{"formula": "vacuum-separated HfO₂ (001) slab containing 6 cation planes and constructed from the non-centrosymmetric orthorhombic structure (space group Pca2_1)", "case": "polar axis c, with 1 H2O taken up on each face and 1 × (H⁺ taken off on the positive face and H⁺ added on the negative face) per 26 Å² cell", "xc": "PBEsol on r2SCAN+rVV10 geometries", "remark": "not checked against measurements", "E_surf (mean of both faces, relative to the crystal and free H2O at 0 K) [J/m^2]": 0.7, "formation energy relative to monoclinic P21/c bulk and gas-phase H₂O at 0 K [meV per cation]": 247.4, "parent bulk phase energy with the monoclinic (P21/c) bulk set to zero [meV per cation]": 60.0}